Calculated properties

| crystal | symmetry | case | theory | remark | result |
|---|---|---|---|---|---|
| monoclinic zirconia | - | complex formed by a F-for-O substitution and F in an interstitial position, charge +1, spin 1/2, on the O site with 3 Zr at a mean 2.09 Å, about C1 symmetry, nucleus: Zr with 7 O at 2.05 to 2.27 Å, 3.53 Å from the atom with the most spin | hybrid DFT (HSE06) | - | ⁹¹Zr quadrupole coupling constant CQ -19.7 MHz; quadrupole asymmetry parameter 0.19; N↑ − N↓ in the atom's Voronoi cell -0.001 electrons; d contribution to the site's PAW-sphere spin magnetisation -0.001 electrons |
| ordered Hf0.5Zr0.5O2 | Pc, monoclinic | complex formed by a Si-for-Hf substitution and a Si-for-Hf substitution, polar orthorhombic phase, Hf and Zr in alternate (001) planes, charge +1, spin 1/2, about C1 symmetry, nucleus: Zr with 7 O at 2.04 to 2.33 Å, 2.33 Å from the atom with the most spin | hybrid DFT (HSE06) | a lower, rearranged state exists | ⁹¹Zr quadrupole coupling constant CQ -36.6 MHz; quadrupole asymmetry parameter 0.25; N↑ − N↓ in the atom's Voronoi cell -0.007 electrons; s-orbital spin population in the atom's PAW sphere -0.002 electrons; d contribution to the site's PAW-sphere spin magnetisation -0.005 electrons |
| monoclinic hafnium oxide | - | complex formed by an In-for-Hf substitution and a Zr-for-Hf substitution, charge +1, spin 1, about C1 symmetry, nucleus: Zr with 7 O at 2.04 to 2.22 Å, part of the defect, 2.15 Å from the atom with the most spin | hybrid DFT (HSE06) | the sign means little, as η is near 1 | ⁹¹Zr quadrupole coupling constant CQ -8.42 MHz; quadrupole asymmetry parameter 0.97 |